Computed values

## gas-phase reaction PPhCl2 → PCl2 + Ph
a collision-limit estimate on CCSD(T)//PBE0-D3(BJ) results
remark: not checked against measurements
common logarithm of an upper bound on the high-pressure-limit rate constant in s⁻¹ at 200 °C: -17.4
common logarithm of an upper bound on the high-pressure-limit rate constant in s⁻¹ at 300 °C: -11.0
common logarithm of an upper bound on the high-pressure-limit rate constant in s⁻¹ at 400 °C: -6.5

## gas-phase reaction InMe2Cl → InMe2 + Cl
a collision-limit estimate on ωB97M-V//PBE0-D3(BJ) results
remark: not checked against measurements
common logarithm of an upper bound on the high-pressure-limit rate constant in s⁻¹ at 200 °C: -30.0
common logarithm of an upper bound on the high-pressure-limit rate constant in s⁻¹ at 300 °C: -21.8
common logarithm of an upper bound on the high-pressure-limit rate constant in s⁻¹ at 400 °C: -16.0

## gas-phase reaction [AlH2(OMe)]2 → 2 AlH2(OMe)
a collision-limit estimate on ωB97M(2)//PBE0-D3(BJ) results
remark: not checked against measurements
common logarithm of an upper bound on the high-pressure-limit rate constant in s⁻¹ at 200 °C: -7.0
common logarithm of an upper bound on the high-pressure-limit rate constant in s⁻¹ at 300 °C: -2.3
common logarithm of an upper bound on the high-pressure-limit rate constant in s⁻¹ at 400 °C: 0.9

## gas-phase reaction GeMe3(acac) → GeMe2(acac) + Me, acac: acetylacetonato
a collision-limit estimate on ωB97M-V//PBE0-D3(BJ) results
remark: not checked against measurements
common logarithm of an upper bound on the high-pressure-limit rate constant in s⁻¹ at 200 °C: -9.8
common logarithm of an upper bound on the high-pressure-limit rate constant in s⁻¹ at 300 °C: -5.0
common logarithm of an upper bound on the high-pressure-limit rate constant in s⁻¹ at 400 °C: -1.6

## gas-phase reaction ZnCl(OEt) → ZnCl + OEt
a collision-limit estimate on PBE0-D3(BJ) results
remark: not checked against measurements
common logarithm of an upper bound on the high-pressure-limit rate constant in s⁻¹ at 200 °C: -17.0
common logarithm of an upper bound on the high-pressure-limit rate constant in s⁻¹ at 300 °C: -10.8
common logarithm of an upper bound on the high-pressure-limit rate constant in s⁻¹ at 400 °C: -6.5

## gas-phase reaction NbF5(NMe3) → NbF5 + NMe3
a collision-limit estimate on r²SCAN-D4//PBE0-D3(BJ) results
remark: not checked against measurements
common logarithm of an upper bound on the high-pressure-limit rate constant in s⁻¹ at 200 °C: 5.0
common logarithm of an upper bound on the high-pressure-limit rate constant in s⁻¹ at 300 °C: 7.2
common logarithm of an upper bound on the high-pressure-limit rate constant in s⁻¹ at 400 °C: 8.8

## gas-phase reaction Sc(OAc)3 → Sc(OAc)2 + OAc
a collision-limit estimate on ωB97M(2)//PBE0-D3(BJ) results
remark: not checked against measurements
common logarithm of an upper bound on the high-pressure-limit rate constant in s⁻¹ at 200 °C: -42.3
common logarithm of an upper bound on the high-pressure-limit rate constant in s⁻¹ at 300 °C: -31.4
common logarithm of an upper bound on the high-pressure-limit rate constant in s⁻¹ at 400 °C: -23.7

## the gas-phase reaction Cu(iPr-fmd) → Cu + iPr-fmd, iPr-fmd: N,N'-diisopropylformamidinato
a collision-limit estimate on ωB97M-V//PBE0-D3(BJ) results
remark: not checked against measurements
common logarithm of an upper bound on the high-pressure-limit rate constant in s⁻¹ at 200 °C: -12.4
common logarithm of an upper bound on the high-pressure-limit rate constant in s⁻¹ at 300 °C: -7.2
common logarithm of an upper bound on the high-pressure-limit rate constant in s⁻¹ at 400 °C: -3.5